{"formula": "amorphous Al2O3 with 7.2 OH per nm²", "case": "F atom (bonded to Al of the surface) of reacted XeF2 (split into Xe (with no bond to the surface) and 2 × F (on Al)), coverage 0.90 per nm²", "xc": "r2SCAN ΔSCF on r2SCAN+rVV10 geometries", "remark": "not checked against measurements; one small patch, and a learned potential made the glass; the surface is metastable, as it has a lower form; other products may be lower", "core-level F 1s binding-energy shift (relative to F bonded to Xe in gaseous XeF2) [eV]": -1.50, "initial-state part of the F 1s shift (relative to F bonded to Xe in gaseous XeF2) [eV]": -1.87, "final-state (screening) part of the F 1s shift (relative to F bonded to Xe in gaseous XeF2) [eV]": 0.37}
{"formula": "RhSi", "sg": "#198", "case": "Si self-interstitial", "xc": "LAK + defect scattering theory", "remark": "not checked against measurements; only the initial slope, as a whole at.% may add far less; may not be converged with the cell's size; a host atom left its site as it relaxed", "residual resistivity in the dilute limit [μΩ cm per at.%]": 650}
{"formula": "Ga2O3 in the amorphous state", "case": "O atom (neighbours Ga at 1.89 Å (which has 5 O), Ga at 1.90 Å (4 O), Ga at 1.93 Å (4 O); 3.84 Å from the defect) at an O vacancy (charge +2; the missing O was bonded to 3 Ga; nearest metals Ga at 1.7 Å, Ga at 2.0 Å, Ga at 2.0 Å, Ga at 3.0 Å and Ga at 3.5 Å)", "xc": "LAK with a full core hole on r2SCAN geometries", "remark": "such values missed their lab check; a learned potential made the glass; includes a lasting rearrangement of the glass", "shift of the onset of the O K-edge absorption (relative to the same atom without the defect) [eV]": 0.34, "shift of the centroid of the O K-edge absorption (relative to the same atom without the defect) [eV]": -0.47}
{"formula": "hydrogenated amorphous SiCN with 39 atomic percent hydrogen (simulated as Si36N22C28H54)", "case": "reaction Si-C + CH3OH → Si-OCH3 + H-C of one molecule with one Si-C bond, attack on Si bonded to 3 N and 1 C, cleaving one typical 1.89 Å bond to C that carries 2 H and 2 Si, at 107°, 110° and 115° to that bond", "xc": "transition-state theory on r2SCAN+rVV10", "remark": "not checked against measurements; the glass is a bond-switching model; no tunnelling or back reaction", "log10 of the prefactor in s⁻¹ (including the zero-point term, 25 °C)": 13.2, "log10 of the rate constant in s⁻¹ (once the molecule is beside the bond, 400 °C)": -11.7, "log10 of the rate per bond in s⁻¹ (in equilibrium with the gas at 1 bar, 400 °C)": -15.3, "log10 of the prefactor in s⁻¹ (including the zero-point term, 400 °C)": 12.0, "log10 of the rate constant in s⁻¹ (once the molecule is beside the bond, 900 °C)": -1.9, "log10 of the rate per bond in s⁻¹ (in equilibrium with the gas at 1 bar, 900 °C)": -7.0}
{"formula": "the gas-phase reaction PH2(OEt) → PH3 + MeCHO", "xc": "transition-state theory on CCSD(T)//PBE0-D3(BJ)", "remark": "not checked against measurements", "log10 of the high-pressure rate constant in s⁻¹ (200 °C)": -23.1, "log10 of the high-pressure rate constant in s⁻¹ (300 °C)": -16.7, "log10 of the high-pressure rate constant in s⁻¹ (400 °C)": -12.2}
{"formula": "the reaction CH2C(C)CH2* → CH2C(C)CH* + H* on Si-terminated tetragonal MoSi2(112)", "xc": "harmonic transition-state theory on rev-vdW-DF2", "remark": "this method missed its lab check on barriers; the surface itself rearranges", "log10 of the forward rate constant in s⁻¹ (200 °C)": 0.3, "log10 of the forward rate constant in s⁻¹ (300 °C)": 2.4, "log10 of the forward rate constant in s⁻¹ (400 °C)": 3.8, "log10 of the backward rate constant in s⁻¹ (300 °C, per site at unit coverages)": 0.6}
{"formula": "gas-phase dissociative ionization e⁻ + MoCp2F → MoCpF⁺ + Cp + 2 e⁻", "xc": "r2SCAN-D4//ωB97X-D3(BJ)", "remark": "not checked against measurements", "thermochemical threshold energy at 0 K [eV]": 9.82}
{"formula": "Si(111) capped by a monolayer of H, one on each topmost Si", "case": "etch step (*Si)2SiF2 + HF(g) + NH3(g) → (*Si)SiF3 + *SiH + NH3(g) (HF breaking the Si-Si back bond, with NH3 as the proton's relay; once the site has reacted with 1 HF), periodic surface cell, 1.15 nm² in area", "xc": "RPBE//r2SCAN+rVV10", "remark": "r2SCAN+rVV10 missed its lab check on barriers", "activation barrier (from an intermediate) [eV]": 0.81, "transition-state energy (relative to the separated reactants) [eV]": 0.66, "reverse barrier (from the adsorbed products) [eV]": 1.20, "overall barrier (largest rise from any state to a later one, desorption included) [eV]": 1.16}
{"formula": "NH3* + Cl* → NH2* + HCl* on Si-terminated NiSi2(111)", "xc": "rev-vdW-DF2", "N-H distance in the transition state (breaking bond) [Å]": 2.76, "H-Cl distance in the transition state (forming bond) [Å]": 1.31, "magnitude of the transition state's imaginary frequency (rigid slab) [cm-1]": 221, "net Bader charge on the adsorbate in the transition state [e]": -0.77, "zero-point correction to the forward barrier [eV]": -0.20}
{"formula": "rhombohedral YOF", "case": "Ta interstitial", "xc": "HSE", "remark": "a lower state may be missing; this method missed its lab check on levels", "zero phonon line (hole capture at charge +2) [eV]": 3.68, "relaxation energy (hole capture at charge +2) [eV]": 0.79, "mean phonon energy (hole capture at charge +2) [meV]": 61, "lower bound on the Huang Rhys factor (hole capture at charge +2)": 13.0, "classical barrier to nonradiative capture (hole capture at charge +2) [eV]": 2.63, "emission peak if radiative (hole capture at charge +2) [eV]": 2.89}
{"formula": "BCl3/Rh(211)", "xc": "RPBE//rev-vdW-DF2", "remark": "the same calculation in rev-vdW-DF2 missed its lab check", "adsorption energy (negative if bound) [eV]": -0.64, "formation energy (against HCl(g), BH3(g) and H2(g)) [eV]": -2.77}
{"formula": "α-PbO2-type TiO2 with 2 Al for Ti and 2 Sb for Ti in 8 formula units", "case": "lowest arrangement found, stress-free", "xc": "HSE06 on r2SCAN+rVV10 geometries", "remark": "the same calculation in r2SCAN+rVV10 missed its lab check; these methods wrongly put other TiO2 phases below rutile; the α-PbO2-type cell's phonons weren't tested", "energy relative to the rutile phase [meV per formula unit]": 57.2}
{"formula": "isolated neutral Rh–Ba atom pair", "case": "lowest electronic state identified", "xc": "scalar-relativistic r2SCAN", "highest occupied orbital energy (1.4 Å apart) [eV]": -2.66, "highest occupied orbital energy (1.5 Å apart) [eV]": -2.65, "highest occupied orbital energy (1.6 Å apart) [eV]": -2.66, "highest occupied orbital energy (1.8 Å apart) [eV]": -2.75, "highest occupied orbital energy (2 Å apart) [eV]": -2.90, "highest occupied orbital energy (2.2 Å apart) [eV]": -3.04}
{"formula": "bare Mo(110)", "case": "reaction SiMe3(NHSiMe3) → hmds* + H* (by N-H scission; SiMe3(NHSiMe3) = hexamethyldisilazane), 1.12 nm² cell", "xc": "optB88-vdW//r2SCAN+rVV10", "remark": "r2SCAN+rVV10 missed its lab check on barriers", "activation barrier (from the adsorbed state) [eV]": 0.74, "transition-state energy (relative to the separated reactants) [eV]": -0.18}
{"formula": "the reaction SiH3SiHSiH3* → SiH3SiH* + SiH3* on Si-terminated CoSi2(111)", "xc": "r2SCAN+rVV10//rev-vdW-DF2", "remark": "not checked against measurements; a bond is so stretched that an adsorbate may be little more than its pieces", "reaction energy (each species adsorbed separately) [eV]": -0.19}
{"formula": "the reaction SiCl2I* → SiCl2* + I* on Si-terminated TiSi(210) (axes b < c < a)", "xc": "harmonic transition-state theory on rev-vdW-DF2", "remark": "this method missed its lab check on barriers", "log10 of the forward rate constant in s⁻¹ (200 °C)": 11.9, "log10 of the forward rate constant in s⁻¹ (300 °C)": 12.0, "log10 of the forward rate constant in s⁻¹ (400 °C)": 12.1, "log10 of the backward rate constant in s⁻¹ (300 °C, per site at unit coverages)": 11.2}
{"formula": "elementary step SiCl(CH3)3* + * → Si(CH3)3* + Cl* on Cu(111)", "xc": "RPBE//rev-vdW-DF2", "remark": "the reactant is unbound in this method, so this means little", "activation barrier from the adsorbed reactant [eV]": 1.39}
{"formula": "gas-phase reaction NbCl4(OEt) → NbCl4 + OEt", "xc": "a collision-limit estimate on CCSD(T)//PBE0-D3(BJ)", "remark": "not checked against measurements", "log10 of an upper bound on the high-pressure rate constant in s⁻¹ (200 °C)": -17.1, "log10 of an upper bound on the high-pressure rate constant in s⁻¹ (300 °C)": -10.7, "log10 of an upper bound on the high-pressure rate constant in s⁻¹ (400 °C)": -6.2}
{"formula": "dissociation of adsorbed cyclo[CH(SiI3)CHCHCHCH] into cyclo[CH(SiI2)CHCHCHCH]* and I* on Co/Si-terminated CoSi(100)", "xc": "rev-vdW-DF2", "remark": "this method missed its lab check; the barrier may be too low, as DFT didn't follow the whole path", "activation barrier from the adsorbed reactant [eV]": 0.19, "energy of the transition state relative to the gas-phase reactant [eV]": -2.14}
{"formula": "zinc blende BN", "case": "Fe interstitial, defects of charge +2 at 1 × 10²⁰ cm⁻³, no scattering by free electrons or holes", "xc": "r2SCAN + T-matrix and Boltzmann transport", "remark": "this method missed its lab check on dopants that give free carriers; the defect's scattering is probably a little low; rough, as a distortion around the defect is nearly unstable", "mean phonon-defect scattering rate (3 THz) [ns⁻¹]": 14, "mean phonon-defect scattering rate (4 THz) [ns⁻¹]": 190, "mean phonon-defect scattering rate (6 THz) [ns⁻¹]": 210, "mean phonon-defect scattering rate (8 THz) [ns⁻¹]": 280, "mean phonon-defect scattering rate (12 THz) [ns⁻¹]": 250, "mean phonon-defect scattering rate (16 THz) [ns⁻¹]": 200}
{"formula": "hexagonal La2O3", "sg": "#164", "case": "atom: O with 6 La at 2.73 Å", "xc": "r2SCAN ΔSCF", "remark": "such values missed their lab check", "core-level O 1s binding-energy shift (relative to the mean over O's sites in the perfect crystal) [eV]": -0.26}
{"formula": "a-In-Zn-O (cation ratio In:Zn = 1:2)", "case": "O atom (bonded to 3 In and 1 Zn; to 2 In and 1 Zn without the defect; 2.65 Å from the defect) at an O vacancy (charge +2; the missing O was bonded to 2 In and 2 Zn; nearest metals In at 2.2 Å, Zn at 2.3 Å, Zn at 2.4 Å, In at 2.6 Å and Zn at 3.4 Å)", "xc": "r²SCAN", "remark": "not checked against measurements; a learned potential made the glass; includes a lasting rearrangement of the glass; without the cell's charged background, about 0.2 eV higher per unit of positive charge; with the core hole its sign may differ", "initial-state O 1s binding-energy shift (relative to its element's mean in the defect-free film) [eV]": 0.47, "initial-state O 1s binding-energy shift (relative to the same atom without the defect) [eV]": 0.69}
{"formula": "Si-terminated IrSi(011) surface with one Si atom at 2.7 Å depth replaced by Al", "case": "crystal axes b, a, c in order of increasing length", "xc": "r2SCAN+rVV10 on rescaled rev-vdW-DF2 geometries", "remark": "the same calculation in rev-vdW-DF2 missed its lab check on pure metals", "substitution energy (Al taken from solid Al, Si returned to solid Si) [eV]": 0.06, "segregation energy (from the like site 4.5 Å deep, negative if this site is favored) [eV]": -0.25}
{"formula": "amorphous In-Ga-Zn oxide (In:Ga:Zn = 5:1:3)", "case": "metal atom (of those within 4 Å) whose 1s level changes most at interstitial H (charge +1)", "xc": "LAK ΔSCF on r2SCAN geometries", "remark": "not checked against measurements; a learned potential made the glass; some sites include a lasting rearrangement of the glass", "scatter (1σ) of the core-level In 3d binding-energy shift (over 8 sites where that is In) [eV]": 0.27}